Simulation summary

Task: estimate the rev-vdW-DF2 result for the reaction NH2N* → NHN* + H* on Mo(110).
Answer: TS N···H distance (bond cleavage) 1.45 angstrom, TS imaginary mode frequency with a frozen slab (absolute value) 1272 cm⁻¹, transition-state net Bader charge of the adsorbate -1.07 e and E_ZPE(TS) − E_ZPE(IS) -0.23 eV

Q: What does r2SCAN+rVV10 give for 3-atom Ir nucleus on a Co(0001) substrate (most stable cluster geometry obtained, surface reaction not included) (remark: this method missed its lab check)?
A: The island binding energy per atom with respect to well-separated adatoms (> 0 if bound) is 0.30 eV, the single-atom removal energy, referenced to an isolated adatom on the surface is 0.64 eV, the excess energy per atom relative to the bulk metal is 1.43 eV and the binding energy per atom relative to free atoms (positive = bound) is 6.15 eV.

Task: estimate the harmonic transition-state theory on RPBE//rev-vdW-DF2 result for the reaction Mo(C6H6)* → Mo(cyclo[CCHCHCHCHCH])* + H* on Si-terminated Mo3Si(110).
Answer: decadic logarithm of the forward rate coefficient in s⁻¹ at 200 °C -5.6, decadic logarithm of the forward rate coefficient in s⁻¹ at 300 °C -2.5, decadic logarithm of the forward rate coefficient in s⁻¹ at 400 °C -0.2 and log10(k_rev/s⁻¹) at 300 °C, per site at unit coverages 4.7

Task: estimate the HSE06 on r2SCAN geometries result for a Ga atom (neighbours O at 1.78, 1.88, 1.91 and 1.94 Å; nearest metal Ga at 2.79 Å; 1.91 Å from the defect) at an O vacancy (charge +1; the missing O was bonded to 3 Ga; nearest metals Ga at 1.8 Å, Ga at 1.8 Å, Ga at 1.9 Å, Ga at 3.4 Å and Ga at 3.5 Å) in Ga2O3 (amorphous) (remark: not checked against measurements; a learned potential made the glass; this method's Ga and In couplings were 30 to 70% too small in two measured radicals; the isotropic part lacks core polarization; this form is never the stable one in HSE06).
Answer: a_iso for ⁶⁹Ga 20.8 MHz, principal ⁶⁹Ga hyperfine coupling constant of smallest magnitude 10.5 MHz, ⁶⁹Ga hyperfine coupling A_yy (intermediate-magnitude principal value) 12.7 MHz and largest-magnitude principal value of the ⁶⁹Ga hyperfine tensor 39.3 MHz